bare (110) face of RuAl, surface Al atom (bonded to 6 Ru and 2 Al, and to O of the adsorbate; 0.1 Å above the adsorbate-free surface's top heavy atom) beside intact adsorbed acetic acid, surface coverage 1.00 nm⁻² | r2SCAN ΔSCF on r2SCAN+rVV10 geometries (remark: its lab check passed, but had no case like this) | binding energy offset of the aluminum 2p3/2 photoemission peak from the substrate's own peak 0.68 eV | Al 2p3/2 initial-state shift vs. the substrate line 0.75 eV | final-state component of the Al 2p3/2 CLS (referenced to the substrate line) -0.07 eV
clean (0001) face of Al₂O₃ in the alpha phase, surface Al atom (bonded to 3 O, and to C of the adsorbate; 0.3 Å above the adsorbate-free surface's top heavy atom) beside reacted AlMe2(OiPr) (split into C4H10AlO (on Al and O) and CH3 (on Al)), surface coverage 0.73 nm⁻² | HSE06 ΔSCF on r2SCAN+rVV10 geometries (remark: its lab check passed, but had no case like this; other products may be lower) | binding energy offset of the aluminum 2p3/2 photoemission peak from the substrate's own peak 0.65 eV
bare (110) face of NiAl, Al atom (bonded to 3 C, and to 2 Ni and Al of the surface) of intact adsorbed AlMe3, surface coverage 1.08 nm⁻² | r2SCAN ΔSCF on r2SCAN+rVV10 geometries (remark: not checked against measurements) | core-level Al 2p3/2 binding-energy shift (relative to Al bonded to 3 C in gaseous AlMe3, after adding the adsorbate-free surface's work function) -2.17 eV | initial-state part of the Al 2p3/2 shift (relative to Al bonded to 3 C in gaseous AlMe3, after adding the adsorbate-free surface's work function) 0.63 eV | final-state (screening) part of the Al 2p3/2 shift (relative to Al bonded to 3 C in gaseous AlMe3, after adding the adsorbate-free surface's work function) -2.80 eV
bare (10-10) face of AlN, surface Al atom (bonded to 3 N, and to C of the adsorbate; 0.1 Å above the adsorbate-free surface's top heavy atom) beside intact adsorbed C2H4, surface coverage 1.08 nm⁻² | HSE06 ΔSCF on r2SCAN+rVV10 geometries (remark: its lab check passed, but had no case like this) | binding energy offset of the aluminum 2p3/2 photoemission peak from the substrate's own peak 0.09 eV
bare Mo(110) surface, Al atom (in AlCl; bonded to Cl, and to 4 Mo of the surface) of reacted AlCl3 (split into AlCl (on Mo) and 2 × Cl (on Mo)), surface coverage 0.89 nm⁻² | r2SCAN ΔSCF on r2SCAN+rVV10 geometries (remark: not checked against measurements; other products may be lower) | Al 2p3/2 binding energy shift relative to Al bonded to 3 Cl in gas-phase AlCl₃, with the work function of the adsorbate-free surface added -5.52 eV | initial-state contribution to ΔCEBE(Al 2p3/2) w.r.t. Al bonded to 3 Cl in an isolated AlCl₃ molecule, with the work function φ of the adsorbate-free slab added -1.93 eV | screening contribution to the Al 2p3/2 binding energy shift with respect to Al bound to 3 Cl in gaseous AlCl₃, with the work function of the adsorbate-free surface added -3.59 eV